the Ag5MgBeAl5Te12 (-111) surface in P1, no. 1 was studied in r2SCAN, where its specific surface energy equals 0.3 J/m2.